Calculated properties

* Tl₃AsSeS₂ (space group Cm, no. 8): DFT (LDA) enthalpy of formation -0.30 eV/atom
* Li₂PdBr₆ (space group R-3, no. 148): BEEF-vdW mean atomic volume 27.7 Å³ per atom
* CH₇F₅N₆O₂S (space group P-1, no. 2), at 2 GPa: r2SCAN+D3(BJ) (remark: doubtful) direction-averaged hole mass m_h (harmonic mean) 8.046 m_0
* CsYCdCl₆ (space group P312, no. 149): DFT-r2SCAN mean atomic volume 35.3 Å³ per atom
* MgCdTeSe (space group P4/mmm): DFT-r2SCAN lattice parameter a 4.127 Å, unit-cell parameter c 5.797 Å, mass per unit volume 5.774 g/cm3, average distance from each atom to its closest neighbor 2.899 Å
* L12 CrPd₃ (space group Pm-3m, no. 221), +1.6% biaxial strain in the (001) plane: DFT-r2SCAN calculated energy band gap 0.00 eV
* CaRhO₆Br (space group P312, no. 149), +2.4% biaxial strain in the (0001) plane, other dimensions held: B1WC calculated smallest valence-to-conduction band gap at the same k-point 2.461 eV
* MgNi₅Sn (space group P4/mmm, no. 123): rVV10 calculated energy band gap 0.00 eV
* BeZn5S4Te2 (space group R3): TASK strong-absorption onset (α = 10 μm⁻¹) 4.316 eV, reflectance R at λ = 589 nm 17.12 %, refractive index at a wavelength of 589 nm 2.412, imaginary part of the refractive index at 589 nm 0.000, refractive index at a wavelength of 193 nm 2.858, imaginary part of the refractive index at 193 nm 1.685
* NbWHf₂Te₈ (space group Pmm2, no. 25): rev-vdW-DF2 mean atomic volume 28.0 Å³ per atom
* Ge₂BiSbSe₆ (space group Cm, no. 8), on the lattice of Ge2BiSbTe6: DFT-PBEsol calculated smallest valence-to-conduction band gap at the same k-point 0.939 eV
* CuGeAsSe (space group R3m, no. 160): DFT-r2SCAN enthalpy of formation -0.20 eV/atom
* Li2PtIn (space group F-43m): WC enthalpy of formation -0.57 eV/atom
* SnTaMoS₆ (space group P3m1, no. 156), at 4.5 GPa: r2SCAN+rVV10 mean atomic volume 18.5 Å³ per atom
* GaSb (space group Fm-3m): DFT-HSE06 calculated energy band gap 0.00 eV [experiment: GaSb (sphalerite, F-43m): band gap 0.72 eV]
* TiTaSnS₆ (space group Cm, no. 8), on the lattice of HfTaSnS6: r2SCAN+rVV10 average distance from each atom to its closest neighbor 2.464 Å, mean bond length between the Ti site and its 6 nearest neighbours 2.469 Å
* silver aluminum telluride (space group I-42d, no. 122), +3% biaxial strain in the (100) plane, other dimensions held: DFT-HSE06 average distance from each atom to its closest neighbor 2.722 Å, shortest center-to-vertex distance in the Al coordination polyhedron 2.671 Å, distance from aluminum to the furthest atom in its first coordination sphere 2.676 Å
* TiCrIrZn (space group F-43m, no. 216), -1% uniaxial strain along [001]: PBEsol+DMFT calculated energy band gap 0.00 eV
* AgInTeSe (space group Cc), P1 order with 67% unlike pairs: MACE-MPA-0 (machine-learned potential) mean atomic volume 32.0 Å³ per atom
* Au₆Sn₅ (space group C2/c, no. 15): DFT-HSE06 (remark: doubtful: it includes the strain energy of another functional's geometry) enthalpy of formation -0.06 eV/atom
* tetragonal rutile tin dioxide, +0.75% shear strain between [110] and [001]: DFT-HSE06 ΔE vs. the undeformed cell 0.210 meV atom⁻¹, tangential stress 0.755 GPa
* Ba₂Al₂O₅ (space group P4/mmm, no. 123): vdW-DF2 direction-averaged hole mass m_h (harmonic mean) 1.129 m_0
* Fr₂AsOF₅ (space group I4mm, no. 107), -2.4% uniaxial strain along [110]: DFT-PBEsol calculated energy band gap 3.07 eV
* VRu₈ (space group I4/mmm, no. 139): PBEsol+DMFT largest long-lived d-shell local moment in the paramagnetic state 0.241 μB, largest instantaneous d-electron local moment 1.837 μB, quasiparticle mass enhancement 1.232